Computed values

| Formula | Symmetry | System | Theory | Work function [eV] |
|---|---|---|---|---|
| La3Mg7In4 | C2/m | (112) surface | r²SCAN+rVV10 | 3.7 |
| Sc2TiIr5B2 (201) | P4/mbm | - | r2SCAN | 4.0 |
| perovskite CaNbO3 (120) | - | - | PBEsol | 2.9 |
| ThOs2Ge2 | I4/mmm | (105) surface | r²SCAN+rVV10 | 4.0 |
| Zr2CuSi4 (010) | Cmcm | - | r2SCAN | 4.1 |
| GdCo2Ge2 (001) | I4/mmm | - | r2SCAN | 2.8 |
| Ti2Si3 (101) | Fmmm | - | r2SCAN | 4.6 |
| Rh2FeAl (331) | Fm-3m | - | r2SCAN | 4.4 |
| Hf5Sn3B | P63/mcm | (21-30) surface | r2SCAN | 4.4 |
| SmIrSb (201) | Pnma | - | r²SCAN+rVV10 | 3.5 |
| Ba5Ag2Bi (102) | I4/mcm | - | r2SCAN | 2.4 |
| B2 TiCo (110) | - | - | r2SCAN | 4.2 |
| LaN2 | C2/c | (10-1) surface | r2SCAN | 2.0 |
| Fe5B2 (310) | C2/c | - | r2SCAN | 4.5 |
| Ti3IrO (010) | Cmcm | - | r2SCAN | 3.6 |
| ScMn6Sn4Ge2 (0001) | P6/mmm | - | r2SCAN | 4.6 |